Computed values

## BaCo₂Al₉ (P6/mmm, hexagonal)
r2SCAN results
ΔE_f: -0.42 eV/atom

## CaN₄ (I4/mmm, tetragonal)
r2SCAN results
ΔE_f: -0.33 eV/atom